Q: What does DFT-r2SCAN give for Mn3AuN (manganese gold nitride) in P-4m2?
A: The volume is 13.2 Å³/atom.

Q: What does DD-RSH-CAM give for C2N2Se3 in Pnma?
A: The calculated band gap is 3.95 eV.

Task: estimate the DFT-PBEsol result for CoPtCu5 intermetallic in R3m.
Answer: calculated band gap 0.00 eV

Task: estimate the DFT-r2SCAN result for HfTi3Se8 (hafnium titanium selenide) in C2/m (at 1 GPa).
Answer: density of states within about 0.4 eV of the Fermi level 0.203 states/eV per atom

Q: What does DFT-r2SCAN give for RuCo5 intermetallic in P-62m?
A: The bulk modulus is 216 GPa.

Q: What does DFT-r2SCAN give for TiNi6As (titanium nickel arsenide) in P4/mmm (constrained to the TiNi6Sb lattice)?
A: The mean distance to the nearest neighbour is 2.565 Å and the mean distance from the As site to its 12 nearest neighbours is 2.568 Å.

Task: estimate the PBEsol+SOC result for Co5Al intermetallic in P4/mmm.
Answer: density of states within about 0.2 eV of the Fermi level 1.193 states/eV per atom, largest spin moment on one atom 1.736 μB and largest orbital moment on one atom, in size 0.084 μB

Task: estimate the DFT-PBEsol result for Ta3Pt3Cu4 intermetallic in P3m1.
Answer: density of states within about 0.2 eV of the Fermi level 0.566 states/eV per atom